Simulation summary

arsenic at the Σ11 (332)[1-10] symmetric tilt boundary of body-centered cubic Mo, one solute atom per 0.93 nm² by PBEsol (remark: only its sign in r2SCAN was checked against measurements) -> Rice-Wang change in the work of separation per solute atom (negative if embrittling) (solute at its most stable site on either fracture surface) -2.01 eV
diamond cubic Si (Fd-3m), Ba on Si's site, charge +1, 1 unpaired electron, Ba relaxed off the site, no free-carrier scattering, 1e20 defects/cm³ by HSE06 (partly with r2SCAN force constants) + T-matrix and Boltzmann transport (remark: the same calculation in r2SCAN missed its lab check on dopants that give free carriers; leaves out scattering by the defect's spin or reorientation; from a small supercell, whose images affect the defect strongly; rough, as an atom is too loosely held to be harmonic) -> reduction of the lattice thermal conductivity at 300 K 79 %, added thermal resistivity at 300 K 21 m K/kW